Computed values

Task: estimate the RPBE//rev-vdW-DF2 result for the Rh(CH2CHCH2)2 + O → Rh(CH2CHCH2)(CH2CHCH) + OH reaction with all species adsorbed on Rh(111).
Answer: E_act vs. separately adsorbed reactants 1.52 eV

Q: What does harmonic transition-state theory on rev-vdW-DF2 give for the step in which adsorbed Al(CH3)3 and adsorbed TaI5 react to give adsorbed Al(CH3)3I and adsorbed TaI4 on Al-terminated Al3Ta(110) (remark: this method missed its lab check on barriers; only an estimate, as no saddle converged; further bonds break past the saddle)?
A: The log₁₀(k_1/s⁻¹), forward step, per site with θ = 1 for each adsorbed reactant, T = 200 °C is 7.9, the log₁₀(k_1/s⁻¹), forward step, per site with θ = 1 for each adsorbed reactant, T = 300 °C is 8.6, the log₁₀(k_1/s⁻¹), forward step, per site with θ = 1 for each adsorbed reactant, T = 400 °C is 9.1 and the log10 k_b (s⁻¹ per site, unit coverages) at 300 °C is -0.3.

Task: estimate the ωB97M-V/SMD//B3LYP-D4 with no outer waters result for aqueous [NbOF4(H2O)]⁻ (distorted octahedral, singlet).
Answer: IAO charge on Nb 1.97 e, mean partial charge per fluorine ligand in the intrinsic atomic orbital basis -0.59 e, IAO charge q(O) of the oxo group -0.72 e, net charge on the water ligand from IAO population analysis 0.10 e and IAO charge on the most positive H 0.429 e

Q: What does r²SCAN give for a Zn atom (neighbours O at 1.93, 1.94, 2.00 and 2.29 Å; nearest metal Zn at 2.91 Å; 1.99 Å from the defect) at an O vacancy (charge +1; the missing O was bonded to 1 Ga and 3 Zn; nearest metals Ga at 1.6 Å, Zn at 2.0 Å, Zn at 2.2 Å, Zn at 2.3 Å and Zn at 3.2 Å) in amorphous Ga-Zn oxide (Ga:Zn = 1:2) (remark: a learned potential made the glass; this form is never the stable one in HSE06)?
A: The s-channel spin population in the atom's projector augmented-wave sphere is 0.006 electrons, the atomic p spin population (PAW sphere) is 0.011 electrons and the d spin density integrated over the atom's PAW sphere is 0.011 electrons.